DFT results

Compound  Symmetry  System  Functional  Remark  Result
ordered Mg₂Sc₃Hf₀.₅Zr₀.₅  I4/mmm, tetragonal  biaxially strained by +1% in the (001) plane  r²SCAN  -  density of states within about 0.4 eV of the Fermi energy 1.004 states/eV per atom; E_strain 0.631 meV atom⁻¹; mean in-plane stress (negative in compression) 0.559 GPa
V7Cr6  R-3m  +4.5% biaxial strain in the (0001) plane  GGA-PBEsol  doubtful: the average over energy may be far from the value at the Fermi level itself, and can even change the other way  density of states within about 0.4 eV of the Fermi energy 1.068 states/eV per atom
TaV₃O₈  R3̄, rhombohedral  -  HSE  -  density of states within about 0.4 eV of the Fermi energy 0.146 states/eV per atom; spin polarization ratio near the Fermi energy 100 %; largest on-site spin moment 1.229 μB
Sc₃YN₂  P6₃/mmc, hexagonal  -  TM  -  density of states within about 0.4 eV of the Fermi energy 0.739 states/eV per atom
AgAu₅Sn₄Sb₄  P1̄, triclinic  -  revTPSS  -  density of states within about 0.4 eV of the Fermi energy 0.411 states/eV per atom
Ti₄CoCu₈Al₃  P4/mmm, tetragonal  under 8 GPa pressure  optB88-vdW  -  density of states within about 0.4 eV of the Fermi energy 0.758 states/eV per atom; spin polarization ratio near the Fermi energy -10.50 %; largest on-site spin moment 1.176 μB
Sb₃AsP₁₂  R3m, rhombohedral  -  rev-vdW-DF2  -  density of states within about 0.4 eV of the Fermi energy 0.213 states/eV per atom
V6AgSe8  R-3  -  GGA-PBEsol  -  density of states within about 0.4 eV of the Fermi energy 0.806 states/eV per atom; Voigt–Reuss–Hill shear modulus 26.48 GPa; Hill-averaged Young's modulus 71.30 GPa; elastic constant C11 99.62 GPa; elastic constant C12 50.54 GPa; elastic constant C13 56.34 GPa
Zr₃PtPdNiCd₃  P6̄2m, hexagonal  -  TM  -  density of states within about 0.4 eV of the Fermi energy 0.775 states/eV per atom
WTi₃S₇Te  Pm, monoclinic  -  HSE  -  density of states within about 0.4 eV of the Fermi energy 0.246 states/eV per atom
ZrTaNbWS₈  Cm, monoclinic  -  rev-vdW-DF2  -  density of states within about 0.4 eV of the Fermi energy 0.525 states/eV per atom
NiGa₂P₃  Cm, monoclinic  -  AM05  -  density of states within about 0.4 eV of the Fermi energy 0.505 states/eV per atom
LaOsAl₄  Pmma, orthorhombic  -  HSE  -  density of states within about 0.4 eV of the Fermi energy 0.321 states/eV per atom
ReNiSn  P4̄3m, cubic  under 10 GPa pressure  GGA-PBEsol  -  density of states within about 0.4 eV of the Fermi energy 0.940 states/eV per atom; largest on-site spin moment 0.003 μB
Zr6O3N  R3  -  GGA-PBEsol  -  density of states within about 0.4 eV of the Fermi energy 0.415 states/eV per atom
Ta7Pt6  R-3m  -1.5% uniaxial strain along [11-20]  GGA-PBEsol  -  density of states within about 0.4 eV of the Fermi energy 0.691 states/eV per atom; E_strain 5.173 meV atom⁻¹; uniaxial stress σ (positive in tension) -6.776 GPa
IrRh₅Al₈  P2/m, monoclinic  -  SCAN  -  density of states within about 0.4 eV of the Fermi energy 0.407 states/eV per atom
Y₆AsS₄  Cmcm, orthorhombic  using the Sc₆AsS₄ cell parameters  GGA-PBEsol  -  density of states within about 0.4 eV of the Fermi energy 0.507 states/eV per atom; Voigt–Reuss–Hill shear modulus 62.65 GPa; Hill-averaged Young's modulus 169.2 GPa; Hill-averaged Poisson ratio 0.350; speed of sound (longitudinal, polycrystalline) 6.625 km/s; transverse acoustic velocity vT in polycrystalline form 3.180 km/s
MnPd₄CuGa₂  P4/mmm, tetragonal  under 6 GPa pressure  v2-sregTM  -  density of states within about 0.4 eV of the Fermi energy 0.387 states/eV per atom; largest on-site spin moment 3.753 μB
La₃Sc₂In₂N₇  I4/mmm, tetragonal  using the Y₃Sc₂In₂N₇ cell parameters  r²SCAN  -  density of states within about 0.4 eV of the Fermi energy 0.055 states/eV per atom
Ag₈CuBi₃  P3m1, trigonal  -  r²SCAN  doubtful  density of states within about 0.4 eV of the Fermi energy 0.345 states/eV per atom
ZrTi7N4  Amm2  +0.8% uniaxial strain along [100]  r²SCAN  -  density of states within about 0.4 eV of the Fermi energy 0.479 states/eV per atom; E_strain 0.951 meV atom⁻¹; uniaxial stress σ (positive in tension) 3.053 GPa
beta-tin silicon  I4₁/amd, tetragonal  -  r²SCAN  -  density of states within about 0.4 eV of the Fermi energy 0.335 states/eV per atom
W₃Zn₃O₈  R3̄m, rhombohedral  -  GGA-PBEsol  -  density of states within about 0.4 eV of the Fermi energy 0.276 states/eV per atom
Fe₅Co₆Ga  Cmmm, orthorhombic  [001], [010] shear strain component = +1.5%  r²SCAN  -  density of states within about 0.4 eV of the Fermi energy 0.274 states/eV per atom; spin polarization ratio near the Fermi energy 9.14 %; largest on-site spin moment 3.093 μB; E_strain 1.192 meV atom⁻¹; σ_shear 2.226 GPa
YLu₅Ru₄Ni₂  I4/mmm, tetragonal  -  r²SCAN  -  density of states within about 0.4 eV of the Fermi energy 0.494 states/eV per atom
Fe2PdNi9  P4/mmm  -  GGA-PBEsol  -  density of states within about 0.4 eV of the Fermi energy 1.035 states/eV per atom; spin polarization ratio near the Fermi energy -53.95 %; largest on-site spin moment 2.788 μB; magneto-crystalline anisotropy energy per atom (positive values indicate an easy axis) -0.029 meV atom⁻¹; volumetric magnetocrystalline anisotropy Kmc (positive for easy axis, negative for easy plane) -0.425 MJ/m³; μ_orb of the most magnetic element 0.051 μB
ordered Hf₁.₅Ti₁.₅Ni₂Zn  I4/mmm, tetragonal  I4/mmm-ordered, unlike-pair fraction 78%  r²SCAN  -  density of states within about 0.4 eV of the Fermi energy 1.069 states/eV per atom; energy difference ΔE with respect to the I4/mmm arrangement having 100% dissimilar-atom pairs 1.147 meV atom⁻¹
Ni₃Ag₆InSb  Cm, monoclinic  under uniaxial strain of -1% in the [010] direction  SOGGA  -  density of states within about 0.4 eV of the Fermi energy 0.537 states/eV per atom
HfMo₃Ti₂N₆  P3m1, trigonal  -  SG4  -  density of states within about 0.4 eV of the Fermi energy 0.425 states/eV per atom
TaW₃SSe₇  P3m1, trigonal  under uniaxial strain of -1% in the [112̄0] direction  r2SCAN+D3(BJ)  -  density of states within about 0.4 eV of the Fermi energy 0.198 states/eV per atom; E_strain 1.231 meV atom⁻¹; uniaxial stress σ (positive in tension) -1.909 GPa
SrCa2Cr3Ni3P6  F222  at 9 GPa  LAK  -  density of states within about 0.4 eV of the Fermi energy 0.501 states/eV per atom